Computed values

formula & space group & theory & electron effective mass m* [m0] \\
\hline
Er2OBr3 & C2/m & r2SCAN+rVV10 & 1.30 \\
CdY2PbO6 & R3 & r²SCAN & 0.49 \\
InSr2O3Br & P4/nmm & r2SCAN+rVV10 & 0.36 \\
PtK2As2Se6 & P-3 & r2SCAN+rVV10 & 1.10 \\
Li2Cs2P2S6 & C2/m & r2SCAN+rVV10 & 0.75 \\
Tl3K2RbI6 & C2/m & r2SCAN+rVV10 & 0.45 \\
Ca2CsBr5 & Immm & r2SCAN+rVV10 & 0.73 \\
PaCuSrS4 & P21/m & r²SCAN & 12.00 \\
Be2K4Cs2O5 & C2/m & r²SCAN & 0.44 \\
CaAsO2I & P21/m & r²SCAN & 0.83 \\
HfPbGeO5 & C2/c & r²SCAN & 1.20 \\
CsRb3I4 & Cmmm & r2SCAN+rVV10 & 0.35 \\
Ca5As4 & Cmce & r2SCAN+rVV10 & 0.83 \\
RbHSO4 & P21/c & r²SCAN & 0.52 \\
NbURbO6 & Imma & r²SCAN & 26.00 \\
AgBaSeF & P4/nmm & r²SCAN & 0.36 \\